ligand redistribution InF3(g) + Si2H6(g) → InHF2(g) + SiH3SiH2F(g); PW6B95-D3(BJ)//ωB97X-D3(BJ) (remark: not checked against measurements); activation enthalpy at 298 K (from separated reactants, singlet path) -15.7 kJ/mol
gas-phase reaction Sb(NMe2)3 + NH3 → Sb(NH2)(NMe2)2 + HNMe2; ωB97M-V//PBE0-D3(BJ) (remark: not checked against measurements; the barrier from the reactants' complex may be much higher); activation enthalpy at 298 K (one step, from separated reactants) 75.9 kJ/mol; Gibbs energy of activation at 298 K and 1 bar (one step, from separated reactants) 123 kJ/mol; Gibbs energy of activation at 500 K and 1 bar (one step, from separated reactants) 155 kJ/mol; Gibbs energy of activation at 700 K and 1 bar (one step, from separated reactants) 185 kJ/mol
oxidative addition step Ir(acac)(CO)2 (g) + HI (g) → IrH(acac)I(CO)2 (g), acac: acetylacetonate; ωB97M-V//ωB97X-D3(BJ) (remark: this method missed its lab check on activation energies); activation enthalpy at 298 K (from separated reactants, singlet path) 28.6 kJ/mol
gas-phase reaction SiCl3(OtBu) → SiCl3(OH) + Me2C=CH2; ωB97M-V//PBE0-D3(BJ) (remark: not checked against measurements); activation enthalpy at 298 K (one step) 190.3 kJ/mol; Gibbs energy of activation at 298 K and 1 bar (one step) 185 kJ/mol; Gibbs energy of activation at 500 K and 1 bar (one step) 182 kJ/mol; Gibbs energy of activation at 700 K and 1 bar (one step) 180 kJ/mol
the gas-phase reaction SiCl3OH → SiCl2O + HCl; ωB97M(2)//ωB97M-V (remark: the same calculation in ωB97M-V missed its lab check on main-group barriers; the saddle lies below the separated products); activation enthalpy at 298 K (one step) 248.7 kJ/mol
gas-phase reaction SiCl3(CH2CH2CH3) + Si(NH2)4 → SiCl2(NH2)(CH2CH2CH3) + SiCl(NH2)3, second reactant: a molecular model of an amino group; surface modeled: silicon nitride; ωB97M-V//ωB97X-D3(BJ) (remark: not checked against measurements; part of the path wasn't followed, so the barrier may be higher); activation enthalpy at 298 K (from separated reactants, singlet path) 63.0 kJ/mol
gas-phase reaction WF6 + SiH3OH → W(OSiH3)F5 + HF, second reactant: a molecular model of a lone silanol, in its smallest model; surface modeled: silica; r2SCAN-D4//ωB97X-D3(BJ) (remark: not checked against measurements); activation enthalpy at 298 K (from separated reactants, singlet path) 46.3 kJ/mol
gas-phase abstraction reaction of BCl3 with SiCl3 to give BCl2 and SiCl4; PW6B95-D3(BJ)//ωB97X-D3(BJ) (remark: the same calculation in ωB97M-V missed its lab check on activation energies); activation enthalpy at 298 K (from separated reactants, doublet path) 55.4 kJ/mol
gas-phase reaction AlCl2(NEt2) → AlHCl2 + EtN=CHMe; ωB97M(2)//PBE0-D3(BJ) (remark: not checked against measurements; the saddle lies below the separated products); activation enthalpy at 298 K (one step) 143.3 kJ/mol
gas-phase reaction AsH2(tBu) + H2O → AsH(tBu)(OH) + H2; PBE0-D3(BJ) (remark: not checked against measurements; the barrier from the reactants' complex may be much higher); activation enthalpy at 298 K (one step, from separated reactants) 214.6 kJ/mol; activation entropy at 298 K and 1 bar (one step, from separated reactants) -152 J/(mol K)
gas-phase reaction TiF4 + H2 → TiHF3 + HF; ωB97M-V//PBE0-D3(BJ) (remark: not checked against measurements; the saddle lies below the separated products); activation enthalpy at 298 K (one step, from separated reactants) 178.9 kJ/mol; Gibbs energy of activation at 298 K and 1 bar (one step, from separated reactants) 208 kJ/mol; Gibbs energy of activation at 500 K and 1 bar (one step, from separated reactants) 230 kJ/mol; Gibbs energy of activation at 700 K and 1 bar (one step, from separated reactants) 252 kJ/mol
gas-phase reaction cyclo[CH2CH2CH2CH2CH2CH2CH2CH2] → cyclo[CH2CH2CH2CH2CH2CH2CHCH] + H2; PBE0-D3(BJ) (remark: the same calculation in ωB97M-V missed its lab check on main-group barriers); activation enthalpy at 298 K (one step) 469.0 kJ/mol; activation entropy at 298 K and 1 bar (one step) 9 J/(mol K)
the gas-phase reaction Zr(MeCp)2Me(OMe) + NH3 → Zr(MeCp)2(NH2)(OMe) + CH4; CCSD(T)//PBE0-D3(BJ) (remark: not checked against measurements; the barrier from the reactants' complex may be much higher); activation enthalpy at 298 K (one step, from separated reactants) 90.7 kJ/mol
gas-phase reaction Ir(EtCp)(cod) + H2O → Ir(OH)(cod) + EtCpH, cod: 1,5-cyclooctadiene; ωB97M-V//PBE0-D3(BJ) (remark: not checked against measurements; the saddle lies below the separated products; the barrier from the reactants' complex may be much higher); activation enthalpy at 298 K (one step, from separated reactants) 131.4 kJ/mol; Gibbs energy of activation at 298 K and 1 bar (one step, from separated reactants) 178 kJ/mol; Gibbs energy of activation at 500 K and 1 bar (one step, from separated reactants) 210 kJ/mol; Gibbs energy of activation at 700 K and 1 bar (one step, from separated reactants) 242 kJ/mol
gas-phase reaction InH2(NEtMe) → InH3 + MeN=CHMe; ωB97M-V//PBE0-D3(BJ) (remark: not checked against measurements); activation enthalpy at 298 K (one step) 128.1 kJ/mol; Gibbs energy of activation at 298 K and 1 bar (one step) 129 kJ/mol; Gibbs energy of activation at 500 K and 1 bar (one step) 129 kJ/mol; Gibbs energy of activation at 700 K and 1 bar (one step) 129 kJ/mol
gas-phase reaction Ti(NMe2)4 + H2O → Ti(NMe2)3(OH) + HNMe2; r2SCAN-D4//PBE0-D3(BJ) (remark: not checked against measurements; the barrier from the reactants' complex may be much higher); activation enthalpy at 298 K (one step, from separated reactants) -7.1 kJ/mol
gas-phase reaction Si(CH3)3(OCH3) + Si(OH)2(OSiH3)2 → Si(CH3)3(OSi(OH)(OSiH3)2) + CH3OH, second reactant: a molecular model of a geminal silanol; surface modeled: silica; ωB97M-V//ωB97X-D3(BJ) (remark: not checked against measurements); activation enthalpy at 298 K (from separated reactants, singlet path) 88.9 kJ/mol
gas-phase reaction between MoOCl3 and CH3OH yielding the addition product Mo(CH3O)(OH)Cl3; CCSD(T)//ωB97X-D3(BJ) (remark: not checked against measurements; its basis overbinds saddles with such heavy atoms, so the barrier is probably too low); activation enthalpy at 298 K (from separated reactants, doublet path) 72.7 kJ/mol
gas-phase reaction AlF3 + H2O → AlF2(OH) + HF; ωB97M(2)//PBE0-D3(BJ) (remark: not checked against measurements; the saddle lies below the separated products; the barrier from the reactants' complex may be much higher); activation enthalpy at 298 K (one step, from separated reactants) 13.4 kJ/mol
gas-phase reaction Hf(NMe2)3(OEt) → Hf(NMe2)3(OH) + C2H4; PBE0-D3(BJ) (remark: not checked against measurements); activation enthalpy at 298 K (one step) 273.0 kJ/mol; activation entropy at 298 K and 1 bar (one step) -7 J/(mol K)
gas-phase reaction Bi(OtBu)3 + HF → BiF(OtBu)2 + tBuOH; ωB97M(2)//PBE0-D3(BJ) (remark: not checked against measurements; the reactants first form a complex; the barrier from the reactants' complex may be much higher); activation enthalpy at 298 K (one step, from separated reactants) -36.1 kJ/mol
gas-phase reaction Rh(allyl)(chd) + NH3 → Rh(NH2)(chd) + propene, chd: 1,3-cyclohexadiene; PBE0-D3(BJ) (remark: not checked against measurements; the saddle lies below the separated products; the barrier from the reactants' complex may be much higher); activation enthalpy at 298 K (one step, from separated reactants) 67.6 kJ/mol; activation entropy at 298 K and 1 bar (one step, from separated reactants) -147 J/(mol K)
the gas-phase reaction Si(OCH3)3(CH2CH2CH3) + SiH3OH → Si(OCH3)2(OSiH3)(CH2CH2CH3) + CH3OH, second reactant: a molecular model of a lone silanol, in its smallest model; surface modeled: silica; ωB97M-V//ωB97X-D3(BJ) (remark: not checked against measurements); activation enthalpy at 298 K (from separated reactants, singlet path) 71.4 kJ/mol
gas-phase reaction AsH3 + NH3 → AsH2(NH2) + H2; ωB97M-V//PBE0-D3(BJ) (remark: not checked against measurements; the barrier from the reactants' complex may be much higher); activation enthalpy at 298 K (one step, from separated reactants) 243.7 kJ/mol; Gibbs energy of activation at 298 K and 1 bar (one step, from separated reactants) 284 kJ/mol; Gibbs energy of activation at 500 K and 1 bar (one step, from separated reactants) 311 kJ/mol; Gibbs energy of activation at 700 K and 1 bar (one step, from separated reactants) 337 kJ/mol